Q: What does DFT-r2SCAN give for Mg3MnPd4 in No. 123?
A: The average volume per atom is 15.5 Å^3/atom.